Calculated properties

compound; symmetry; case; method; remark; computed electronic band gap [eV]; experiment
ZrTiSi; P-62m, hexagonal; -; DFT-HSE06; -; 0.00; -
Al4NSb3; I-42m, tetragonal; uniaxially strained by +4.5% along [110]; DFT (LDA); -; 0.00; -
BaBePH; P3m1; -; HISS+SOC; -; 2.35; -
chalcopyrite magnesium germanium phosphide; -; uniaxially strained by +0.8% along [001]; DFT-HSE06; -; 2.18; unstrained MgGeP2 (sphalerite, F-43m): band gap = 2.0 eV
LiVF6; C2/m, monoclinic; uniaxially strained by +1.2% along [001]; DFT-PBEsol; -; 3.12; -
LuO2; Immm, orthorhombic; -; DFT-HSE06; -; 5.10; -
Mn6Al2GaSi3; Immm, orthorhombic; -; DFT-HSE06; doubtful: it relaxed to a cell whose proportions differ from the given one's by over 8%; 0.00; -
KSePS; Cc, monoclinic; -; evGW0@r2SCAN; -; 3.19; -
SnSiGe4N8; Pm, monoclinic; -; HSEsol+SOC; -; 3.56; -
NbIr3; Pm-3m; at 2 GPa; DFT-HSE06; -; 0.00; -
CsHO; Cmc21, orthorhombic; (001) in-plane biaxial strain of +3%, no out-of-plane cell relaxation; DFT-PBEsol; -; 3.64; -
BeZn3STe3; R3m, rhombohedral; -; DFT-HSE06; -; 2.11; -